Computed values

Task: estimate the r2SCAN+rVV10 result for the etch step (*O)3SiF + Cl2(g) → (*O)2SiClF + *OCl (Cl2 breaking the Si-O back bond) on OH-terminated amorphous SiO2 (4.1 OH nm⁻²) (cleavage of the 1.63 Å bond of the Si initially coordinated by F at 1.59 Å and O at 1.60, 1.63 and 1.63 Å, cell area 1.45 nm²) (remark: one patch of a glass that a learned potential made; one site of one small amorphous model; the reference surface relaxed to a lower form; the surface is metastable, as it has a lower form).
Answer: calculated thin-slab energy gap before the reaction step, taking surface states into account 6.30 eV and calculated band gap of the thin slab with adsorbed products, including surface states 4.05 eV

Q: What does HSE06-D3(BJ)//r2SCAN+rVV10 give for the reaction O-H* + BCl3 → O-BCl2* + HCl (first ligand exchange) on hydroxylated monoclinic HfO2(-111), with 2.3 terminal OH, 2.3 bridging OH and 2.3 H2O per nm² (simulation box cross-sectional area: 1.31 nm2) (remark: other bonds change too)?
A: The calculated E_gap (thin slab, incl. surface states, TS) is 5.49 eV.

Q: What does HSE06-D3(BJ)//r2SCAN+rVV10 give for the reaction PH2C(CH3)3(g) → PHC(CH3)3* + H* (dissociative adsorption; PHC(CH3)3 goes to the Ga atom and H to the P atom) at the two atoms of one dimer (bare Ga and bare P) on clean GaP(001)-2×4 with mixed dimers (2.36 nm² cell) (remark: its k-points omit Γ, so the gap may be too wide)?
A: The calculated E_LUMO − E_HOMO of the thin slab before the step (surface states counted) is 1.94 eV, the vacuum-referenced highest occupied level of the unreacted slab is -5.05 eV, the position of the initial slab's lowest empty electronic state relative to E_vac is -3.12 eV, the calculated E_gap (thin slab, incl. surface states, TS) is 1.91 eV and the calculated thin-slab band gap including surface states with the products adsorbed is 1.92 eV.

Task: estimate the HSE06-D3(BJ)//r2SCAN+rVV10 result for the etch step Br2(g) → Br (on a further Si) + Br (on a further Si), with the surface's Si-Si parted, and Si-H formed (the first reaction of Br2 near the Si-Si back bond of (*Si)SiBr3; once the site has reacted with 2 HBr) on H-Si(100) surface (2×1, 1 H on each dimer atom) (simulation box with 1.18 nm² in-plane area) (remark: its k-points omit Γ, so the gap may be too wide).
Answer: calculated thin-slab energy gap before the reaction step, taking surface states into account 2.24 eV, vacuum-aligned HOMO level of the starting slab -5.80 eV, lowest unoccupied orbital energy of the initial slab on the absolute vacuum scale -3.57 eV and calculated band gap of the thin slab with adsorbed products, including surface states 1.69 eV

Task: estimate the HSE06-D3(BJ)//r2SCAN+rVV10 result for the etch step *GaCl2 + Cl2(g) → *GaCl2-Cl + Cl (on 1 As), where Cl is shared with Ga (Cl2 splitting its Cl-Cl bond; once the site has reacted with 2 Cl2) on bare GaAs(110) (1.35 nm² cell) (remark: its k-points omit Γ, so the gap may be too wide).
Answer: calculated thin-slab energy gap before the reaction step, taking surface states into account 2.07 eV, vacuum-aligned HOMO level of the starting slab -6.38 eV, lowest unoccupied orbital energy of the initial slab on the absolute vacuum scale -4.31 eV and calculated band gap of the thin slab with adsorbed products, including surface states 2.13 eV

Q: What does HSE06-D3(BJ)//r2SCAN+rVV10 give for the etch step (*Ge)Ge(OH)3 + H2O(g) + NH3(g) → *GeH + Ge(OH)4(g) + NH3(g) (H2O breaking the last Ge-Ge back bond, with NH3 as the proton's relay; once the site has reacted with 2 H2O) on H-Ge(100) surface (2×1, 1 H on each dimer atom) (simulation box with 1.28 nm² in-plane area) (remark: its k-points omit Γ, so the gap may be too wide; may include the relief of strain in an etched pit)?
A: The calculated E_LUMO − E_HOMO of the reacted thin slab (surface states counted, any gas product removed) is 1.88 eV, the highest occupied energy level of the slab relative to vacuum after the reaction step and removal of any gaseous product is -5.14 eV and the E_LUMO − E_vac of the slab (after the step, any gaseous product desorbed) is -3.26 eV.

Task: estimate the HSE06-D3(BJ)//r2SCAN+rVV10 result for the reaction N-SiH2(NEt2)* + NH3 + NH3 → N-SiH2(NH2)* + HNEt2 + NH3 (co-reactant's ligand exchange; following N-H* + SiH2(NEt2)2 → N-SiH2(NEt2)* + HNEt2; the grafted Si is bonded to one NH of the surface) on β-Si3N4(0001) slab with 6.0 NH2 and 6.0 NH surface sites per nm² (simulation box cross-sectional area: 1.50 nm2).
Answer: calculated E_LUMO − E_HOMO of the thin slab before the step (surface states counted) 4.20 eV, vacuum-referenced highest occupied level of the unreacted slab -4.97 eV, position of the initial slab's lowest empty electronic state relative to E_vac -0.77 eV, calculated electronic gap of the thin slab model with its surface states following the reaction and release of any volatile product 4.30 eV, highest occupied level of the slab relative to the vacuum level after the reaction and removal of any gaseous product -5.08 eV and E_LUMO of the reacted slab vs. vacuum (any gas-phase product removed) -0.78 eV

Q: What does HSE06-D3(BJ)//r2SCAN+rVV10 give for the etch step (*Ge)2(*GeH)Si(OH) + HF(g) + H2O(g) → (*Ge)2SiF(OH) + *GeH2 + H2O(g) (HF breaking the Si-Ge dimer bond, with H2O as the proton's relay) on Si0.5Ge0.5(100), with OH on each dimer's Si and H on its Ge, on alternate sides of the row (at the Si that starts bonded to O at 1.66, Ge at 2.39, Ge at 2.39 and Ge at 2.46 Å, whose 2.46 Å bond breaks, 1.22 nm² cell) (remark: its k-points omit Γ, so the gap may be too wide; one random arrangement of the alloy)?
A: The calculated thin-slab energy gap before the reaction step, taking surface states into account is 1.89 eV, the vacuum-aligned HOMO level of the starting slab is -4.98 eV, the lowest unoccupied orbital energy of the initial slab on the absolute vacuum scale is -3.10 eV, the calculated E_LUMO − E_HOMO of the reacted thin slab (surface states counted, any gas product removed) is 1.91 eV, the highest occupied energy level of the slab relative to vacuum after the reaction step and removal of any gaseous product is -5.46 eV and the E_LUMO − E_vac of the slab (after the step, any gaseous product desorbed) is -3.55 eV.